{"compound": "Pb3ZnSe4", "space_group": "I-42m", "method": "PBEsol", "theoretical smallest valence-to-conduction band gap at the same k-point [eV]": 0.603}
{"compound": "AgCuO2", "space_group": "C2/m, no. 12", "method": "LDA", "remark": "doubtful: it includes the strain energy of another functional's geometry", "formation energy [eV/atom]": -0.6}